Calculated properties

crystal, space group, method, remark, result
tetragonal MgCu₂SiS₄, "I4̄2m, no. 121", DFT (PBEsol), -, C13 69.33 GPa; C33 101.9 GPa; C44 40.93 GPa; ν_H 0.340; longitudinal sound velocity v_l (polycrystalline) 5.960 km s⁻¹; v_t (polycrystal) 2.935 km s⁻¹
trigonal Zr₂HfS₂Se₄, "P3m1, no. 156", rVV10, -, C13 11.64 GPa; C33 43.46 GPa; C44 10.68 GPa; ν_H 0.240
tetragonal Cs₂PtF₄Cl₂, "I4/mmm, no. 139", DFT (PBEsol), -, C13 5.56 GPa; C33 14.33 GPa; C44 4.29 GPa; ν_H 0.274; longitudinal sound velocity v_l (polycrystalline) 2.104 km s⁻¹; v_t (polycrystal) 1.174 km s⁻¹
trigonal CaMg₂PAs, "P3m1, no. 156", hybrid DFT (HSE06), -, C13 27.91 GPa; C33 99.43 GPa; C44 45.28 GPa; ν_H 0.207; longitudinal sound velocity v_l (polycrystalline) 6.281 km s⁻¹; v_t (polycrystal) 3.818 km s⁻¹
hexagonal ScMnPb, "P6₃/mmc, no. 194", DFT (PBEsol), -, C13 32.28 GPa; C33 132.7 GPa; C44 46.22 GPa; maximum phonon frequency at Γ (simulation cell) 224.3 cm-1; max. atomic spin moment m_s 3.158 μB; enthalpy of mixing ΔH_mix from the P63/mmc end members Sc₂Pb and Mn₂Pb -138.2 meV atom⁻¹
rhombohedral BaAu₂Ga, "R3̄m, no. 166", DFT (PBEsol), -, C13 37.98 GPa; C33 79.75 GPa; C44 14.66 GPa; direction-averaged Drude plasma frequency 5.531 eV; Drude plasma frequency for light polarized in the basal plane 6.526 eV; direction-averaged ρλ 14.06 10⁻¹⁶ Ω m²
Sr2AuCoSi2, P-4m2, DFT (PBEsol), not the ground state, C13 21.93 GPa; C33 19.61 GPa; C44 31.13 GPa; max. atomic spin moment m_s 0.937 μB; ν_H 0.165; longitudinal sound velocity v_l (polycrystalline) 3.145 km s⁻¹
NaLaTe2, R3m, DFT (PBEsol), -, C13 15.84 GPa; C33 48.66 GPa; C44 5.24 GPa; ν_H 0.334; longitudinal sound velocity v_l (polycrystalline) 2.911 km s⁻¹; v_t (polycrystal) 1.453 km s⁻¹